crystal & system & method & remark & common logarithm of the forward reaction rate coefficient (per second, from the adsorbed state) at 250 °C \\
\hline
bare TiN(100) surface & reaction RuCp2 → C10H9Ru* + H* (by C-H scission, with the H going to the surface's N; RuCp2 = bis(cyclopentadienyl)ruthenium) at a full inhibitor layer of 3-hexyne (bound by hexyne → C6H9* + ½ H2; 2.8 per nm²), supercell area 1.78 nm², p_gas = 10 Pa & transition-state theory on rev-vdW-DF2//r2SCAN+rVV10 & not checked against measurements; a spectator ligand has slipped on or left its metal; an unconfirmed saddle; its electronic state is in doubt; with estimated vibrations & -17.7 \\
bare (110) face of tungsten & reaction Hf(NEtMe)4 → Hf(NEtMe)3* + NEtMe* (Hf(NEtMe)4 = tetrakis(ethylmethylamido)hafnium), supercell area 1.13 nm², p_gas = 10 Pa & transition-state theory on rev-vdW-DF2//r2SCAN+rVV10 & this method missed its lab check on sticking probabilities; crowded by its periodic images; with estimated vibrations & 7.8 \\
bare Cu(111) & reaction HfCp2Cl2 → Hf(C5H5)2Cl* + Cl* (HfCp2Cl2 = dichlorobis(cyclopentadienyl)hafnium), 0.88 nm² cell, gas at 10 Pa & transition-state theory on rev-vdW-DF2//r2SCAN+rVV10 & this method missed its lab check on sticking probabilities & 7.2 \\
dehydrated a-SiO2 (1.4 free OH nm⁻², strained and exposed Si) & reaction Si3H8 → SiH2(SiH3)* + SiH3* (opening one of the surface's Si-O bonds), supercell area 1.45 nm², p_gas = 10 Pa & transition-state theory on optB88-vdW//r2SCAN+rVV10 & r2SCAN+rVV10 missed its lab check on sticking probabilities; one patch of a glass that a learned potential made; the slab has a lower form; with estimated vibrations & 0.2 \\
hydroxylated m-ZrO2(-111) surface (4.5 bridging OH/nm²) & reaction Hf(OtBu)4 → Hf(OtBu)3* + OtBu* (Hf(OtBu)4 = tetrakis(tert-butoxo)hafnium), supercell area 1.33 nm², p_gas = 10 Pa & transition-state theory on ωB97M-V//r2SCAN+rVV10 & r2SCAN+rVV10 missed its lab check on sticking probabilities; a lower path may exist; crowded by its periodic images; includes a rearrangement of the surface; the saddle may be that of another motion; with estimated vibrations & 3.5 \\
Si(100)-(2×1), with one H on each dimer atom & reaction Si-H* + Hf(NMe2)4 → Si-Hf(NMe2)3* + HNMe2 (Hf(NMe2)4 = tetrakis(dimethylamido)hafnium) at a full inhibitor layer of butylphosphonic acid (bound by BuPO3H2 + H* → PC4H10O3* + H2; 5.1 per nm²), 1.18 nm² cell, gas at 10 Pa & transition-state theory on HSE06-D3(BJ)//r2SCAN+rVV10 & not checked against measurements; a surface atom is drawn up, over an unknown barrier; from a constrained structure, not a true saddle; its electronic state is in doubt; other bonds change too; with estimated vibrations & -55.6 \\
amorphous Si3N4 film surface with NH2 and NH site densities of 4.3 and 4.3 nm⁻², respectively & reaction N-H* + SiH3(NSi2H6) → N-SiH3* + disilazane, supercell area 1.16 nm², p_gas = 10 Pa & transition-state theory on HSE06-D3(BJ)//r2SCAN+rVV10 & r2SCAN+rVV10 missed its lab check on sticking probabilities; its edge-sharing tetrahedra may be unusually reactive; one patch of a glass that a learned potential made; the slab has a lower form; with estimated vibrations & 3.3 \\
amorphous HfO2 with 6.7 OH per nm² & reaction Hf(NMe2)4 → HfC8H24N4(H)* (in which the surface's O-H bond parts, with what it took from the surface in brackets; Hf(NMe2)4 = tetrakis(dimethylamido)hafnium) at a full inhibitor layer of methoxytrimethylsilane (bound by SiMe3(OMe) + H* → SiC3H9* + CH4O; 2.5 per nm²), less one molecule per cell,, 1.19 nm² cell, gas at 10 Pa & transition-state theory on ωB97M-V//r2SCAN+rVV10 & not checked against measurements; from a constrained structure, not a true saddle; one patch of a glass that a learned potential made; with estimated vibrations & 7.5 \\
a-InGaZnO4 with a surface OH coverage of 6.9 per nm² & reaction O-H* + Ru(tmm)(CO)3 → O-Ru(CO)3(tmm·H)* (Ru(tmm)(CO)3 = tricarbonyl(trimethylenemethane)ruthenium) at a full inhibitor layer of butanethiol (bound by BuSH + OH* → C4H9S* + H2O; 5.2 per nm²), less one molecule per cell,, supercell area 1.16 nm², p_gas = 10 Pa & transition-state theory on optB88-vdW//r2SCAN+rVV10 & not checked against measurements; a higher saddle may lie on the way; from a constrained structure, not a true saddle; one patch of a glass that a learned potential made; the slab has a lower form; with estimated vibrations & -15.7 \\
bare Mo(110) & reaction [C4H9S]* + MoO2(acac)2 → acac* + [C4H9S]MoO2(acac) (MoO2(acac)2 = bis(acetylacetonato)dioxomolybdenum) at a full inhibitor layer of butanethiol (bound by BuSH → C4H9S* + ½ H2; 5.9 per nm²), less one molecule per cell,, 1.54 nm² cell, gas at 10 Pa & transition-state theory on optB88-vdW//r2SCAN+rVV10 & not checked against measurements; from a constrained structure, not a true saddle; with estimated vibrations & -15.2 \\
a-Al2O3 with a surface OH coverage of 7.2 per nm² & reaction O-H* + Mo(NtBu)2(NMe2)2 → O-Mo(NtBu)2(NMe2)* + HNMe2 (Mo(NtBu)2(NMe2)2 = bis(tert-butylimido)bis(dimethylamido)molybdenum) at a full inhibitor layer of aniline (bound by aniline + OH* → C6H6N* + H2O; 4.5 per nm²), supercell area 1.11 nm², p_gas = 10 Pa & transition-state theory on rev-vdW-DF2//r2SCAN+rVV10 & not checked against measurements; a surface atom is drawn up, over an unknown barrier; crowded by its periodic images; from a constrained structure, not a true saddle; one patch of a glass that a learned potential made; the slab has a lower form; with estimated vibrations & -94.2 \\
Cu2O(100) with 5.6 bridging OH per nm² (a model of copper's native oxide), carrying the product of O-H* + Ru(PhEt)(Et-chd) → O-Ru(PhEt)(Et-chd·H)* & reaction Ru(PhEt)(Et-chd·H)* + H2 → RuH(PhEt)(Et-chd·H)* + H* (with that H on an atom that held the fragment), supercell area 1.43 nm², p_gas = 10 Pa & transition-state theory on rev-vdW-DF2//r2SCAN+rVV10 & not checked against measurements; a lower path may exist; with estimated vibrations & 0.8 \\